Simulation summary

CaMg2Bi2 in P-3m1, +3% uniaxial strain along [0001], other dimensions held; PET-MAD-S 1.6 (machine-learned potential) (remark: without LO-TO splitting); highest zone-center phonon 223 cm⁻¹
Zr4S5Se3, sheet; MS2; ionization energy 6.19 eV
rhombohedral AgNiSeTe in R3m, at 12 GPa; DFT-PBEsol; lattice constant a 3.486 Å; lattice constant c 19.51 Å; density 9.055 g/cm³; mean distance to the nearest neighbour 2.484 Å; mean distance from the Ag site to its 6 nearest neighbours 2.760 Å
rhombohedral LiBiCl6 in R-3, -1% uniaxial strain along [0001]; PET-OMat-S (machine-learned potential); volume 27.0 Å³ per atom
InAlSb2 in P3m1; DFT-PBEsol; theoretical smallest direct gap 0.404 eV
rhombohedral GaAlO3 in R-3; DFT-PBE; electron effective mass 0.31 electron masses
tetragonal Si3C2Ge in I-4m2; DFT (LDA); volume 13.3 Å³ per atom
tetragonal NaLi2F3 in I4/mmm; DFT-PBEsol (remark: doubtful); hole mass (harmonic mean over directions) 2.271 m_e
rhombohedral Ni3SeO6 in R3; PET-OMat-S (machine-learned potential) (remark: without LO-TO splitting); highest zone-center phonon 627 cm⁻¹
rhombohedral Hg6SSe5 in R3; r2SCAN+D3(BJ); volume 28.5 Å³ per atom
CsCl-type VRu; DFT-PBE; density of states within about 0.2 eV of the Fermi level 1.416 states/eV per atom; mean Fermi velocity 3.138 10⁵ m/s; spin polarisation near the Fermi level 45.42 %; largest spin moment on one atom 0.601 μB; Drude plasma energy (mean over directions) 6.160 eV; resistivity times mean free path, ρλ (mean over directions) 5.326 10⁻¹⁶ Ω m²
MnBi in P63/mmc, no spin; DFT-r2SCAN; density of states within about 0.4 eV of the Fermi level 1.031 states/eV per atom
tetragonal Ta2Ir in I4/mcm; DFT-PBE (remark: without LO-TO splitting); highest zone-center phonon 254 cm⁻¹
hexagonal Pd6Ge2Si in P-62c; SevenNet-l3i5 (machine-learned potential); shear modulus (Hill average) 30.98 GPa; Young's modulus (Hill average) 87.42 GPa; highest zone-centre vibration of the computed cell 326.1 cm⁻¹; energy relative to the P-62m order with 50% unlike pairs 27.42 meV/atom
trigonal In3GaSe3S in P3m1, at 4 GPa; PBE+D3(BJ); hole mass (harmonic mean over directions) 0.242 m_e
Ru3Ir in Pmm2, +1.5% biaxial strain in the (010) plane; LDA (VWN); density of states within about 0.2 eV of the Fermi level 0.828 states/eV per atom; mean Fermi velocity 5.686 10⁵ m/s
ThGeTe in I4/mmm; PET-MAD-S 1.6 (machine-learned potential); volume 27.3 Å³ per atom
trigonal NaAgB2C2 in P-3m1, on the lattice of CuAgB2C2; DFT (LDA); density of states within about 0.2 eV of the Fermi level 0.238 states/eV per atom
trigonal VSnS4 in P-3m1; DFT-r2SCAN (remark: doubtful); density of states within about 0.2 eV of the Fermi level 0.299 states/eV per atom; spin polarisation near the Fermi level 92.20 %
cubic Ag2O in Pn-3m; DFT-HSE06; theoretical smallest direct gap 1.218 eV; vs experiment: band gap = 1.2 eV (approximate value)
trigonal InGaN2 in P3m1, at 8 GPa; DFT-PBE; lowest optical phonon at the zone centre (negative if imaginary) 101.3 cm⁻¹
HfZr2CN2 in P3m1, +2.4% uniaxial strain along [0001], other dimensions held; PET-OMAD-S (machine-learned potential); energy relative to the unstrained cell 7.860 meV/atom; uniaxial stress, positive in tension 8.791 GPa
trigonal SiGe in P3m1; Tersoff (force field); elastic constant C44 51.35 GPa; Poisson's ratio (Hill average) 0.232; Vickers hardness (empirical estimate) 8.521 GPa; longitudinal speed of sound in a polycrystal 6.410 km/s; transverse speed of sound in a polycrystal 3.789 km/s; elastic Debye temperature 451.0 K
Zn2NBr, sheet, -2% biaxial strain in its plane; DFT-PBE (remark: without LO-TO splitting); highest zone-center phonon 584 cm⁻¹
Co2Si in I4/mmm, on the lattice of Pt2Si; DFT-PBE; density of states within about 0.2 eV of the Fermi level 1.820 states/eV per atom; mean Fermi velocity 2.181 10⁵ m/s; spin polarisation near the Fermi level -71.77 %; largest spin moment on one atom 0.802 μB; Drude plasma energy (mean over directions) 4.686 eV; Drude plasma energy (in the basal plane) 4.646 eV
tetragonal CaFeCoSb2 in I-4m2; DFT-PBE (remark: not the ground state); density of states within about 0.2 eV of the Fermi level 0.927 states/eV per atom; spin polarisation near the Fermi level -13.70 %; largest spin moment on one atom 1.702 μB
cubic Cr3Fe3C in Fd-3m; DFT-PBE; lattice constant a 10.51 Å
trigonal CoIr2Si6 in P-3m1, -1% uniaxial strain along [1-100]; DFT-PBE; lattice constant a 3.934 Å; lattice constant c 9.817 Å; density 7.663 g/cm³; mean distance to the nearest neighbour 2.383 Å; shortest distance from Si to its first shell of neighbours 2.292 Å; longest distance from Si to its first shell of neighbours 2.943 Å
monoclinic Sc3InGa2N6 in C2, on the lattice of Sc3InAl2N6; DFT-PBEsol; hole mass (harmonic mean over directions) 0.533 m_e
orthorhombic Cu4Mn4PAs3 in Amm2; DFT-PBEsol (remark: not the ground state; doubtful); magnetic moment 0.92 μB per atom
GeSbCl in P3m1; DFT-PBEsol; lowest optical phonon at the zone centre (negative if imaginary) 17.59 cm⁻¹
cubic Mg2Ni2OF6 in Fd-3m; PBE+U; magnetic moment 0.00 μB per atom